{"formula": "Al4Si4As3P", "sg": "#8", "xc": "r²SCAN+D3(BJ)", "hole effective mass (harmonic mean over directions) [m_e]": 0.264, "mixing enthalpy with respect to P3m1 AlSiP and P3m1 AlSiAs [meV/atom]": 0.441}
{"formula": "Cd4BeSe2Te3", "sg": "#44", "xc": "r²SCAN+rVV10", "hole effective mass (harmonic mean over directions) [m_e]": 0.268}
{"formula": "LiSrSb", "sg": "P-6m2", "xc": "r2SCAN", "hole effective mass (harmonic mean over directions) [m_e]": 0.414}
{"formula": "SrHfP2O8", "sg": "#164", "xc": "TM", "hole effective mass (harmonic mean over directions) [m_e]": 2.257}
{"formula": "CsCuS", "sg": "#63", "xc": "PBEsol", "remark": "doubtful", "hole effective mass (harmonic mean over directions) [m_e]": 1.607}
{"formula": "scandium orthophosphate", "sg": "#65", "xc": "PBEsol", "hole effective mass (harmonic mean over directions) [m_e]": 1.919, "Hill shear modulus [GPa]": 127.1, "VRH Young's modulus [GPa]": 321.2, "Poisson's ratio (Voigt–Reuss–Hill average)": 0.264, "v_L (polycrystal) [km/s]": 9.866}
{"formula": "PbSc2S4", "sg": "#166", "xc": "r²SCAN+rVV10+SOC", "hole effective mass (harmonic mean over directions) [m_e]": 0.975}
{"formula": "CsLiS", "sg": "#187", "xc": "PBEsol", "remark": "doubtful", "hole effective mass (harmonic mean over directions) [m_e]": 1.408}
{"formula": "Li2YLuSeS3", "sg": "Pm", "xc": "AM05", "hole effective mass (harmonic mean over directions) [m_e]": 0.834}
{"formula": "B4Se4Cl3F", "sg": "#38", "xc": "r²SCAN+D3(BJ)", "hole effective mass (harmonic mean over directions) [m_e]": 0.778, "maximum zone-centre phonon frequency ω_max of the modelled cell [cm⁻¹]": 1325, "mixing enthalpy with respect to Amm2 BSeF and Amm2 BSeCl [meV/atom]": -2.410}
{"formula": "InGa3AlP5", "sg": "#160", "xc": "r2SCAN", "hole effective mass (harmonic mean over directions) [m_e]": 0.316}
{"formula": "K2ScSbTe4", "sg": "#10", "xc": "PBEsol", "remark": "doubtful", "hole effective mass (harmonic mean over directions) [m_e]": 0.534}
{"formula": "scandium niobate", "sg": "#12", "xc": "LDA", "hole effective mass (harmonic mean over directions) [m_e]": 5.974}
{"formula": "Ba4AsBrCl4", "sg": "#8", "xc": "PBEsol", "remark": "doubtful", "hole effective mass (harmonic mean over directions) [m_e]": 0.755}
{"formula": "MgBe2ZnS4", "sg": "#111", "xc": "PBEsol+U", "hole effective mass (harmonic mean over directions) [m_e]": 0.530, "Hill shear modulus [GPa]": 37.65, "VRH Young's modulus [GPa]": 97.76, "elastic stiffness constant C11 [GPa]": 110.8, "elastic stiffness constant C12 [GPa]": 63.00, "elastic stiffness constant C13 [GPa]": 63.66}
{"formula": "Na2BeGeSe3S", "sg": "P1", "xc": "r2SCAN", "hole effective mass (harmonic mean over directions) [m_e]": 0.566, "maximum zone-centre phonon frequency ω_max of the modelled cell [cm⁻¹]": 525.8, "mixing enthalpy with respect to I-4 Na2BeGeSe4 and I-4 Na2BeGeS4 [meV/atom]": 1.02}
{"formula": "Cd4SSe2Te", "sg": "#25", "xc": "TASK", "hole effective mass (harmonic mean over directions) [m_e]": 0.366}
{"formula": "ordered Ga0.5Al0.5Sb", "sg": "#25", "xc": "LDA", "hole effective mass (harmonic mean over directions) [m_e]": 0.107, "Hill shear modulus [GPa]": 31.96, "VRH Young's modulus [GPa]": 80.79, "Poisson's ratio (Voigt–Reuss–Hill average)": 0.264, "hardness (Vickers, empirical estimate) [GPa]": 4.825, "experiment": "Ga0.5Al0.5Sb (alloy, F-43m): Knoop hardness = 335 kgf/mm² (polycrystal)"}
{"formula": "strontium orthoplumbate", "sg": "#64", "xc": "TASK", "remark": "doubtful", "hole effective mass (harmonic mean over directions) [m_e]": 0.746}
{"formula": "Mg3Zn2CdCl6", "sg": "C2/m", "xc": "r2SCAN", "remark": "doubtful: it relaxed to a cell whose proportions differ from the given one's by over 8%", "hole effective mass (harmonic mean over directions) [m_e]": 0.364, "mixing enthalpy with respect to R-3m MgCdCl2 and R-3m MgZnCl2 [meV/atom]": -10.16}
{"formula": "Ba2SbAsO7", "sg": "Imma", "xc": "EV93", "hole effective mass (harmonic mean over directions) [m_e]": 1.498}
{"formula": "Sb2As2TeSe5", "sg": "#8", "xc": "rVV10", "remark": "doubtful: the gap is so narrow that the bands may be inverted", "hole effective mass (harmonic mean over directions) [m_e]": 0.588}
{"formula": "In3GaTeSe2S", "sg": "#6", "xc": "PBEsol", "remark": "doubtful: it relaxed to a cell whose proportions differ from the given one's by over 8%", "hole effective mass (harmonic mean over directions) [m_e]": 0.586, "Hill shear modulus [GPa]": 20.83, "VRH Young's modulus [GPa]": 51.95, "maximum zone-centre phonon frequency ω_max of the modelled cell [cm⁻¹]": 311.0, "mixing enthalpy with respect to Pm In3GaTeS3 and Pm In3GaTeSe3 [meV/atom]": -1.338, "Poisson's ratio (Voigt–Reuss–Hill average)": 0.247}
{"formula": "PbH2CdO2Cl2", "sg": "P3m1", "xc": "rev-vdW-DF2", "hole effective mass (harmonic mean over directions) [m_e]": 1.582}